Simulation summary

1. BaCuTe2 in P4/nmm, (110) surface: DFT-r2SCAN surface energy 0.31 J/m2
2. Tl4Nb4O13 in Pmma, (101) surface: r2SCAN+rVV10 (remark: may be polar) surface energy 1.01 J/m2
3. InMo6Se4S4 in P1, (010) surface: DFT-r2SCAN surface energy 0.39 J/m2
4. (21$\bar{3}$2) hexagonal Ho$_{5}$Tl$_{4}$ surface in P6$_{3}$/mcm: DFT-r2SCAN surface energy 1.07 J/m2
5. (001) monoclinic Cu$_{2}$Al$_{2}$TeSe$_{3}$ surface in C2: r2SCAN+rVV10 surface energy 0.56 J/m2
6. (111) fluorite-type nickel disilicide surface, no spin: DFT (LDA) surface energy 1.29 J/m2
7. AcTiGe3 in P63/mmc, (21-30) surface: DFT-r2SCAN surface energy 1.19 J/m2
8. (110) orthorhombic V$_{3}$B$_{4}$ surface in Immm: DFT-r2SCAN surface energy 3.23 J/m2
9. (001) monoclinic Sr$_{23}$BeHf$_{4}$O$_{32}$ surface in Cm: DFT-r2SCAN (remark: may be polar) surface energy 0.64 J/m2
10. (11$\bar{2}$) monoclinic TaPd$_{5}$ surface in C2/m: DFT-r2SCAN surface energy 1.79 J/m2
11. Y8Rh5C12 in C2/m, (110) surface: DFT-r2SCAN surface energy 1.70 J/m2
12. Sc3Ni2Ir in P4/mmm, (110) surface, no spin: r2SCAN+rVV10 surface energy 1.84 J/m2
13. (1$\bar{1}$0) triclinic ZrBe$_{8}$Sn$_{7}$As$_{12}$P$_{4}$ surface in P1: DFT-r2SCAN (remark: may be polar) surface energy 0.92 J/m2
14. (010) triclinic Bi$_{25}$GaO$_{39}$ surface in P1: DFT-r2SCAN surface energy 0.48 J/m2
15. (110) tetragonal Ti$_{3}$Si surface in P4$_{2}$/n: DFT-r2SCAN surface energy 2.06 J/m2
16. (112) tetragonal AgInSiSe$_{4}$ surface in I$\bar{4}$: r2SCAN+rVV10 surface energy 0.58 J/m2